Nb₂TiMoN₄ [#164], 1 + 1 superlattice; MACE-MPA-0 (machine-learned potential); enthalpy of formation: -0.96 eV per atom
ordered GeS₀.₅Te₀.₂₅Se₀.₂₅ [#6], 3 + 3 superlattice; LDA (remark: doubtful: it includes the strain energy of another functional's geometry); enthalpy of formation: -0.33 eV per atom
Ti₃Al [#194]; LDA (remark: doubtful: it includes the strain energy of another functional's geometry); enthalpy of formation: -0.30 eV per atom; vs experiment: formation enthalpy = -23.5 kcal/mol (298 K)
PdNiSi₂ [#31]; MACE-MPA-0 (machine-learned potential); enthalpy of formation: -0.49 eV per atom
BaSrZrSnO6 [P4/mmm], 2 + 2 superlattice; MACE-MPA-0+D3(BJ) (machine-learned potential); enthalpy of formation: -2.96 eV per atom
SrEuTl₄ [#187], 1 + 1 superlattice; LAK (remark: doubtful: it includes the strain energy of another functional's geometry); enthalpy of formation: -0.16 eV per atom
K₂CdPbPSb [#6], 1 + 1 superlattice; PET-OMAD-S (machine-learned potential); enthalpy of formation: -0.25 eV per atom
BaZnNF [#129]; PET-MAD-S 1.6 (machine-learned potential); enthalpy of formation: -1.75 eV per atom
CsSnClIBr [Pmmm], 1 + 1 superlattice; r²SCAN (remark: doubtful: it includes the strain energy of another functional's geometry); enthalpy of formation: -1.37 eV per atom
CoNiAsP [#164], 2 + 2 superlattice; GGA-PBE; enthalpy of formation: -0.35 eV per atom
Pd₄SnPbGe₂ [#4], 2 + 2 superlattice; LDA; enthalpy of formation: -0.46 eV per atom
cubic AlLaO3 [Pm-3m]; PBEsol+D3(BJ); enthalpy of formation: -3.54 eV per atom; vs experiment: AlLaO3 (perovskite, R-3c): formation enthalpy = -1801.6 kJ/mol, or -3.7345 eV/atom (298 K)
LiAl₃ [#139]; PET-MAD-S 1.6 (machine-learned potential); enthalpy of formation: -0.06 eV per atom
ordered Zn₀.₅Cd₀.₅S₀.₅Te₀.₂₅Se₀.₂₅ [#113], 2 + 2 superlattice; PET-OMAD-S (machine-learned potential); enthalpy of formation: -0.58 eV per atom
YAlGe [#63]; PET-OMAD-S (machine-learned potential); enthalpy of formation: -0.72 eV per atom
NaAgSe [P4/mmm], 2 + 2 superlattice; rSCAN (remark: doubtful: it includes the strain energy of another functional's geometry); enthalpy of formation: -0.65 eV per atom